Within PBE+U, Rb6NiO4 (P63mc) is found to have a net spin moment of 0.18 μB/atom.
NaFeH4 (Cmmm) was studied in rev-vdW-DF2, where its net spin moment equals 0.29 μB/atom.
MoFeSn (P6<sub>3</sub>/mmc) (-3% biaxial strain in the (0001) plane) was studied in GGA-PBEsol, where its net spin moment equals 0.00 μB/atom.
rutile VO<sub>2</sub> (-1.2% biaxial strain in the (001) plane) was studied in GGA-PBE, where its net spin moment equals 0.33 μB/atom.
BaSrMnSnO<sub>6</sub> (P3m1) was studied in GGA-PBE, where its net spin moment equals 0.30 μB/atom.
CrReO<sub>6</sub> (P4mm) (on the lattice of CrMoO6) was studied in GGA-PBEsol, where its net spin moment equals 0.02 μB/atom.
SnCrO<sub>3</sub> (P2<sub>1</sub>/m) was studied in PBE+U, where its net spin moment equals 0.60 μB/atom.
Within r²SCAN+rVV10, MnFePtPd (Pmmm) (on the lattice of MnFePtNi) is found to have a net spin moment of 0.00 μB/atom.
Within DFT-LDA, CsCl-type CoSi (Pm-3m) (+3.6% biaxial strain in the (111) plane, other dimensions held) is found to have a net spin moment of 0.29 μB/atom.
Within WC, NiCdTi<sub>2</sub>O<sub>6</sub> (R3) is found to have a net spin moment of 0.20 μB/atom.
Within RPBE, RuFe<sub>2</sub>Ni (P4/mmm) (+2% uniaxial strain along [001]) is found to have a net spin moment of 1.38 μB/atom.
Within GGA-PBEsol, Fe<sub>2</sub>Pt<sub>3</sub>Ni<sub>3</sub> (Pmm2) (+2.4% biaxial strain in the (001) plane) is found to have a net spin moment of 1.20 μB/atom.